crystal, space group, functional, formation energy [eV/atom]
Li2Mg2TlGaO6, "C2, #5", DFT (PBEsol), -1.95